With HSE06, we obtain for V2In in I4/mmm an elastic stiffness coefficient c<sub>13</sub> of 92.33 GPa, an elastic stiffness coefficient c<sub>33</sub> of 218.0 GPa, an elastic stiffness coefficient c<sub>44</sub> of 115.1 GPa, a Poisson's ratio (Voigt–Reuss–Hill average) of 0.234, an aggregate compressional wave velocity V<sub>P</sub> of 6.045 km s⁻¹ and a S-wave velocity of the polycrystalline material of 3.564 km s⁻¹.

With BEEF-vdW, we obtain for Rb<sub>2</sub>BeO<sub>2</sub> in I4/mmm an elastic stiffness coefficient c<sub>13</sub> of 16.68 GPa, an elastic stiffness coefficient c<sub>33</sub> of 62.57 GPa, an elastic stiffness coefficient c<sub>44</sub> of 5.19 GPa, a Poisson's ratio (Voigt–Reuss–Hill average) of 0.324, an aggregate compressional wave velocity V<sub>P</sub> of 3.465 km s⁻¹ and a S-wave velocity of the polycrystalline material of 1.768 km s⁻¹.

With PBEsol, we obtain for Al<sub>7</sub>NAs<sub>6</sub> in R3 an elastic stiffness coefficient c<sub>13</sub> of 43.79 GPa, an elastic stiffness coefficient c<sub>33</sub> of 163.7 GPa, an elastic stiffness coefficient c<sub>44</sub> of 38.53 GPa, a Poisson's ratio (Voigt–Reuss–Hill average) of 0.275, a hardness (Vickers, empirical estimate) of 6.595 GPa and an aggregate compressional wave velocity V<sub>P</sub> of 6.089 km s⁻¹.

With PBEsol, we obtain for SrNi<sub>2</sub>Al in R-3m an elastic stiffness coefficient c<sub>13</sub> of 23.38 GPa, an elastic stiffness coefficient c<sub>33</sub> of 104.1 GPa, an elastic stiffness coefficient c<sub>44</sub> of 18.01 GPa, an isotropically averaged Drude plasma energy of 4.791 eV, an intraband plasma frequency ω<sub>p</sub> (E ∥ ab) of 5.664 eV and an intraband plasma frequency ω<sub>p</sub> (E ∥ c) of 2.167 eV.

With PBEsol, we obtain for ordered AlP<sub>0.25</sub>As<sub>0.25</sub>Sb<sub>0.5</sub> in I-4 an elastic stiffness coefficient c<sub>13</sub> of 49.61 GPa, an elastic stiffness coefficient c<sub>33</sub> of 96.05 GPa, an elastic stiffness coefficient c<sub>44</sub> of 45.30 GPa, a Poisson's ratio (Voigt–Reuss–Hill average) of 0.273, a hardness (Vickers, empirical estimate) of 5.270 GPa and an aggregate compressional wave velocity V<sub>P</sub> of 5.434 km s⁻¹.

Calculations on TaRhNi<sub>2</sub> in P4/mmm with r2SCAN yield an elastic stiffness coefficient c<sub>13</sub> of 182.9 GPa, an elastic stiffness coefficient c<sub>33</sub> of 361.6 GPa, an elastic stiffness coefficient c<sub>44</sub> of 151.1 GPa, a Poisson's ratio (Voigt–Reuss–Hill average) of 0.292, an aggregate compressional wave velocity V<sub>P</sub> of 5.685 km s⁻¹ and a S-wave velocity of the polycrystalline material of 3.079 km s⁻¹.

Calculations on ordered In<sub>0.5</sub>Ga<sub>0.5</sub>Ni in P4/mmm with PBEsol yield an elastic stiffness coefficient c<sub>13</sub> of 124.7 GPa, an elastic stiffness coefficient c<sub>33</sub> of 197.0 GPa, an elastic stiffness coefficient c<sub>44</sub> of 69.80 GPa, an isotropically averaged Drude plasma energy of 6.527 eV, an intraband plasma frequency ω<sub>p</sub> (E ∥ ab) of 6.812 eV and an intraband plasma frequency ω<sub>p</sub> (E ∥ c) of 5.915 eV.

With PBEsol, we obtain for MgPO<sub>3</sub> in R-3 an elastic stiffness coefficient c<sub>13</sub> of 104.9 GPa, an elastic stiffness coefficient c<sub>33</sub> of 311.2 GPa, an elastic stiffness coefficient c<sub>44</sub> of 82.84 GPa, a Poisson's ratio (Voigt–Reuss–Hill average) of 0.293, an aggregate compressional wave velocity V<sub>P</sub> of 9.153 km s⁻¹ and a S-wave velocity of the polycrystalline material of 4.951 km s⁻¹.

With PBEsol, we obtain for YTi<sub>2</sub>TaO<sub>8</sub> in I-4m2 an elastic stiffness coefficient c<sub>13</sub> of 128.6 GPa, an elastic stiffness coefficient c<sub>33</sub> of 400.3 GPa, an elastic stiffness coefficient c<sub>44</sub> of 40.55 GPa, a Poisson's ratio (Voigt–Reuss–Hill average) of 0.357, an aggregate compressional wave velocity V<sub>P</sub> of 7.090 km s⁻¹ and a S-wave velocity of the polycrystalline material of 3.347 km s⁻¹.

Calculations on ordered CaCd<sub>0.5</sub>Zn<sub>0.5</sub>Te<sub>2</sub> in I-4 with PBEsol yield an elastic stiffness coefficient c<sub>13</sub> of 31.24 GPa, an elastic stiffness coefficient c<sub>33</sub> of 26.13 GPa, an elastic stiffness coefficient c<sub>44</sub> of 11.38 GPa, a Poisson's ratio (Voigt–Reuss–Hill average) of 0.417, an aggregate compressional wave velocity V<sub>P</sub> of 2.808 km s⁻¹ and a S-wave velocity of the polycrystalline material of 1.060 km s⁻¹.

With PBEsol, we obtain for In<sub>3</sub>AsO<sub>4</sub> in P6<sub>3</sub> an elastic stiffness coefficient c<sub>13</sub> of 11.22 GPa, an elastic stiffness coefficient c<sub>33</sub> of 43.97 GPa, an elastic stiffness coefficient c<sub>44</sub> of 17.02 GPa, a Poisson's ratio (Voigt–Reuss–Hill average) of 0.178, an aggregate compressional wave velocity V<sub>P</sub> of 2.419 km s⁻¹ and a S-wave velocity of the polycrystalline material of 1.514 km s⁻¹.

Calculations on GaAl<sub>6</sub>As<sub>7</sub> in R3m with PBEsol yield an elastic stiffness coefficient c<sub>13</sub> of 37.22 GPa, an elastic stiffness coefficient c<sub>33</sub> of 141.0 GPa, an elastic stiffness coefficient c<sub>44</sub> of 35.32 GPa, a Poisson's ratio (Voigt–Reuss–Hill average) of 0.265, a hardness (Vickers, empirical estimate) of 6.050 GPa and an aggregate compressional wave velocity V<sub>P</sub> of 5.646 km s⁻¹.

With PBEsol, we obtain for LaLu<sub>4</sub>AgS<sub>8</sub> in R3m an elastic stiffness coefficient c<sub>13</sub> of 51.39 GPa, an elastic stiffness coefficient c<sub>33</sub> of 113.9 GPa, an elastic stiffness coefficient c<sub>44</sub> of 15.35 GPa, a Poisson's ratio (Voigt–Reuss–Hill average) of 0.368, an aggregate compressional wave velocity V<sub>P</sub> of 3.954 km s⁻¹ and a S-wave velocity of the polycrystalline material of 1.808 km s⁻¹.

Calculations on FeNiF<sub>6</sub> in R-3 with PBEsol yield an elastic stiffness coefficient c<sub>13</sub> of 28.22 GPa, an elastic stiffness coefficient c<sub>33</sub> of 112.8 GPa, an elastic stiffness coefficient c<sub>44</sub> of 46.33 GPa, a maximum spin magnetic moment on a single atom of 3.448 μB, a Poisson's ratio (Voigt–Reuss–Hill average) of 0.106 and an aggregate compressional wave velocity V<sub>P</sub> of 4.358 km s⁻¹.

Calculations on anti-CdI2-type Ti<sub>2</sub>O with PBEsol yield an elastic stiffness coefficient c<sub>13</sub> of 128.7 GPa, an elastic stiffness coefficient c<sub>33</sub> of 366.9 GPa, an elastic stiffness coefficient c<sub>44</sub> of 111.5 GPa, a Poisson's ratio (Voigt–Reuss–Hill average) of 0.261, an aggregate compressional wave velocity V<sub>P</sub> of 8.165 km s⁻¹ and a S-wave velocity of the polycrystalline material of 4.644 km s⁻¹.

Calculations on PtCoO2 in R-3m with PBEsol yield an elastic stiffness coefficient c<sub>13</sub> of 178.6 GPa, an elastic stiffness coefficient c<sub>33</sub> of 671.8 GPa, an elastic stiffness coefficient c<sub>44</sub> of 84.16 GPa, a Poisson's ratio (Voigt–Reuss–Hill average) of 0.322, an aggregate compressional wave velocity V<sub>P</sub> of 5.942 km s⁻¹ and a S-wave velocity of the polycrystalline material of 3.046 km s⁻¹.